DFT results

Calculations on Y substituting for Hf in Mg2HfZrRh4 in P4/mmm (1 in 4) with r²SCAN+rVV10 yield a density of states within about 0.4 eV of the Fermi energy of 0.249 states/eV per atom.

With MACE-MPA-0 (machine-learned potential), we obtain for a neutral silicon monovacancy (next to 3 Mo, 5 Si, 1 Ta and 1 W) in Ta₂W₂MoSi₁₀ in No. 42 (45-atom supercell, elemental reference states) a formation energy E_f of 2.02 eV.

With WC, we obtain for a neutral gallium monovacancy (site 1 of 3) in ordered Ga₀.₃₇₅Al₀.₆₂₅P in No. 160 (48-atom supercell, elemental reference states) (remark: doubtful: it includes the strain energy of another functional's geometry) a formation energy E_f of 4.44 eV.

With rVV10, we obtain for a neutral Ti vacancy (next to 6 Se) in Hf3Ti2S2Se8 in P3m1 (45-atom cell) a density of states within about 0.4 eV of the Fermi energy of 0.216 states/eV per atom.